* wurtzite AlN in P63mc, Mo on Al's site, charge -1, spin 2, about C1 symmetry, nucleus: Al with 4 N at 1.82 to 1.90 Å, 3.19 Å from the atom with the most spin: r²SCAN on HSE06 geometries quadrupole coupling eQVzz/h of ²⁷Al -4.64 MHz, net spin on the atom (in its Voronoi cell) 0.035 electrons
* alpha-Al2O3 in R-3c, F on O's site next to Mg on Al's site, charge -1, spin 1/2, about C1 symmetry, nucleus: Al with 5 O at 1.83 to 2.04 Å, with the most spin: PBEsol on HSE06 geometries (remark: this charge is never the stable one) quadrupole coupling eQVzz/h of ²⁷Al -5.06 MHz, net spin on the atom (in its Voronoi cell) 0.244 electrons